{"formula": "amorphous In-Ga-Zn-O (In:Ga:Zn = 2:1:3)", "case": "H on metal at interstitial H (charge -1)", "xc": "LAK on r2SCAN geometries", "remark": "such values missed their lab check, which had only other elements; a learned potential made the glass; some sites aren't minima in HSE06; some sites include a lasting rearrangement of the glass; most sites probably have a lower form", "size of the quadrupole coupling C_Q of ²H (mean over the 3 sites where it's bonded to 1 In and 1 Ga) [MHz]": 0.069, "size of the quadrupole coupling C_Q of ²H (mean over the 5 sites where it's bonded to 1 In and 1 Zn) [MHz]": 0.069, "size of the quadrupole coupling C_Q of ²H (mean over the 7 sites where it's bonded to 2 Zn) [MHz]": 0.062, "size of the quadrupole coupling C_Q of ²H (mean over the 3 sites where it's bonded to 3 Zn) [MHz]": 0.063}